Simulation summary

When an N dangling bond (backed by two Si) (charge -1; 3.2 Å into the amorphous Si3N4 from the interface at the metal face (0001) of Al0.25Ga0.75N; nearest its centre are N at 0.0 Å, Si at 1.7 Å and Si at 1.7 Å) in a stack of Si$_3$N$_4$/Al$_{0.25}$Ga$_{0.75}$N structure with polar interfaces is calculated with PBEsol on HSE06 geometries (remark: atoms' shifts narrowly missed their lab check; one small model of the interface; the defect has rebonded away from its first site), the defect-induced N 1s XPS binding energy shift in the initial-state approximation for the one atom of the lower-valued of 2 types located 2.9 Å from the center of the defect is -0.41 eV, the initial-state contribution to the defect-induced N 1s binding-energy shift ΔE$_B$ of an individual atom 2.9 Å from the defect center (algebraically higher of 2 distinct shifts at that distance) is -0.21 eV, the defect-induced N 1s XPS binding energy shift in the initial-state approximation for the one atom of the lower-valued of 2 types located 3.1 Å from the center of the defect is -0.29 eV, the initial-state contribution to the defect-induced N 1s binding-energy shift ΔE$_B$ of an individual atom 3.1 Å from the defect center (algebraically higher of 2 distinct shifts at that distance) is -0.16 eV, the defect-induced N 1s XPS binding energy shift in the initial-state approximation for the one atom of the lower-valued of 2 types located 3.4 Å from the center of the defect is -0.46 eV and the initial-state contribution to the defect-induced N 1s binding-energy shift ΔE$_B$ of an individual atom 3.4 Å from the defect center (algebraically higher of 2 distinct shifts at that distance) is -0.26 eV.